Calculated properties

FeN2Sr in P-1, no. 2 | DFT (r2SCAN) | elastic constant (C44) 29.6 GPa | elastic constant (C55) 34.0 GPa | elastic constant (C66) 13.5 GPa | elastic constant (C14) 9.4 GPa | elastic constant (C15) -3.0 GPa | elastic constant (C16) -24.1 GPa
Ru2GaGe in P4/mmm | DFT (r2SCAN) | elastic constant (C11) 346 GPa | elastic constant (C12) 196 GPa | elastic constant (C13) 150 GPa | elastic constant (C33) 391 GPa | elastic constant (C44) 69.4 GPa | elastic constant (C66) 121 GPa
AgAlS2 in P3m1, no. 156 | DFT (r2SCAN) | shear modulus 33.1 GPa | Young's modulus 87.7 GPa | Poisson ratio 0.33 | density 4.50 g/cm³ | hydrostatic bulk modulus 83.4 GPa | universal anisotropy index 1.1 [measured: AgAlS2 (chalcopyrite, I-42d): density 3.94 g/cm³]
N2U in Fm-3m, no. 225 | DFT (r2SCAN) | mean Bader charge (U) 2.60 e | mean Bader charge (N) -1.30 e
IrO6Ra3 in C2/m, no. 12 | DFT (r2SCAN) | mean spins with what they induce (Ir) 2.88 μB
GeK3Te3 in C2/c, no. 15 | r2SCAN+rVV10 | energy above hull 0.0 meV/atom | cohesive energy 3.00 eV/atom | density 3.70 g/cm³ | formation energy with spin-orbit coupling -0.947 eV/atom
Ag5CuF8 in I-4, no. 82 | r2SCAN+U | mean Bader basin volume (Ag) 16.3 Å³ | mean Bader basin volume (Cu) 9.6 Å³ | mean Bader basin volume (F) 11.5 Å³
GaGe4Pt3Sr2 in P-4m2, no. 115 | DFT (r2SCAN) | states at the Fermi level per eV per atom of its element (Sr 4d) 0.33 | states at the Fermi level per eV per atom of its element (Pt 5d) 0.26 | states at the Fermi level per eV per atom of its element (Ga 4s) 0.087 | states at the Fermi level per eV per atom of its element (Ga 4p) 0.19 | states at the Fermi level per eV per atom of its element (Ge 4s) 0.055 | states at the Fermi level per eV per atom of its element (Ge 4p) 0.37